First-principles data

formula; space group; functional; remark; result; observed
Ca3Ti2O7(100) on a MgS(100) substrate; -; r2SCAN+rVV10; -; "separation work 1.54 J/m2; shortest nearest-neighbor distance across the interface 2.19 Å; interfacial dipole shift -2.85 eV"; -
Cr2AlC(10-10) on a Ta(110) substrate; -; r2SCAN+rVV10; -; "separation work 3.48 J/m2; shortest nearest-neighbor distance across the interface 2.20 Å; work function difference (Cr2AlC minus Ta) -0.502 eV"; -
AlSi on amorphous Al2O3; -; r2SCAN with HSE06 band edges; "a learned potential made the glass; doubtful"; p-type Schottky barrier height 4.52 eV; -
Ca3PN(110) grown on SrTiO3(110); -; r2SCAN+rVV10 with HSE06 band edges; -; "valence band offset of Ca3PN with respect to SrTiO3 3.06 eV; conduction band offset of Ca3PN with respect to SrTiO3 1.34 eV"; -
β-Al0.25In0.25Ga1.5O3–β-Ga2O3 heterointerface on a (−201) β-Ga2O3 substrate; -; a dielectric-dependent hybrid + spin-orbit coupling; -; "conduction band offset of β-Ga2O3 with respect to β-Al0.25In0.25Ga1.5O3 -0.0993 eV; calculated band gap Eg of β-Al0.25In0.25Ga1.5O3 5.05 eV; calculated band gap Eg of β-Ga2O3 5.05 eV"; -
Zr5Te6(10-10) on a NaYS2(0001) substrate; -; r2SCAN+rVV10; -; "shortest nearest-neighbor distance across the interface 3.19 Å; interfacial dipole shift 1.18 eV"; -
Pn-3m Ag2O(110) on Pa-3 PtAs2(110); -; r2SCAN+rVV10; -; "separation work 1.42 J/m2; shortest nearest-neighbor distance across the interface 1.75 Å; interfacial dipole shift -0.219 eV"; -
ScPtSb(110) grown on Ge(110), fit 2; -; r2SCAN+rVV10 with HSE06 band edges; -; "valence band offset of ScPtSb with respect to Ge -0.0414 eV; conduction band offset of ScPtSb with respect to Ge 0.0647 eV"; -
LiNbO3(11-20) on a tetragonal GeO2(100) substrate; -; r2SCAN+rVV10; -; "separation work 2.38 J/m2; shortest nearest-neighbor distance across the interface 1.86 Å; interfacial dipole shift -2.19 eV"; -
NbB2(10-11) on a BaSiO3(001) substrate; -; r2SCAN+rVV10; this method failed a lab check: work of separation; separation work 0.822 J/m2; -
MgCO3(10−14) (calcite structure)/Ir(111) interface; -; r2SCAN+rVV10; this method failed a lab check: a work of adhesion's change between two substrates; "ideal work of separation (W_sep) 0.570 J/m2; work of adhesion (limited to the metal's work of cohesion) 0.565 J/m2; contact angle 144 deg"; -
Nb5Te4(110) on a Ta(100) substrate; -; r2SCAN+rVV10; -; "separation work 1.99 J/m2; shortest nearest-neighbor distance across the interface 2.68 Å; work function difference (Nb5Te4 minus Ta) 0.101 eV"; -
Au(100) on a TlF3(010) substrate; -; r2SCAN+rVV10; this method failed a lab check: work of separation; separation work 0.860 J/m2; -
GeSi7; P-43m; HSE06; -; "electron Fermi-surface complexity factor calculated with the HSE06 hybrid functional 0.8; smallest principal electron effective mass (HSE06) 0.43 m_e; HSE06 electron effective mass along the heaviest direction 0.43 m_e; smallest HSE06-calculated vertical energy difference between the electron band and the next band near the CB edge 0.28 eV; assured n-type complexity factor calculated with the HSE06 hybrid functional 0.8; assured electron DOS mass mde calculated with the HSE06 hybrid functional 0.36 m_e"; -
Al2O3(11−20) (corundum structure)/Bi(0001) interface; -; r2SCAN+rVV10; -; interfacial distance 2.58 Å; -
I4/mmm NbPd3(112) on Pmc21 ScAlN2(010) [wurtzite (10-10)]; -; r2SCAN+rVV10; -; "shortest nearest-neighbor distance across the interface 2.02 Å; interfacial dipole shift 2.75 eV"; -
TiAl3(112)/In2Ge2O7(110) Schottky contact; -; r2SCAN+rVV10 with HSE06 band edges; this method failed a lab check: a barrier's change between two metals on one substrate; "n-type Schottky barrier height -0.290 eV; p-type Schottky barrier height 4.17 eV"; -
orthorhombic LaPt2Al5; Immm, orthorhombic; r2SCAN; -; relative mass increase Δm/m0 for the first Mg uptake step 2.1 %; -
LaScO3–CaZr0.75Ti0.25O3 heterointerface on a (001) CaZr0.75Ti0.25O3 substrate; -; a dielectric-dependent hybrid + spin-orbit coupling; this method failed a lab check: barrier for electrons; conduction band offset of CaZr0.75Ti0.25O3 with respect to LaScO3 -1.58 eV; -
BaSnO3(100) grown on Ca4As2O(001); -; r2SCAN+rVV10 with HSE06 band edges; -; "valence band offset of BaSnO3 with respect to Ca4As2O -3.05 eV; conduction band offset of BaSnO3 with respect to Ca4As2O -2.32 eV"; -
ZnTe; F-43m; HSE06; -; calculated E_gap 2.3 eV; band gap = 2.26 eV (bulk)
interface between HfGe and SiGe(110); -; r2SCAN with HSE06 band edges; -; "n-type Schottky barrier height 0.750 eV; p-type Schottky barrier height 0.285 eV"; -
I4/mmm Pt2Si(112) on I41/amd HfSiO4(101); -; r2SCAN+rVV10; -; "shortest nearest-neighbor distance across the interface 1.78 Å; interfacial dipole shift 1.56 eV"; -
triclinic Ni3ZnSi2; P1, triclinic; r2SCAN; -; "shear modulus of elasticity 77 GPa; E-modulus 204 GPa"; -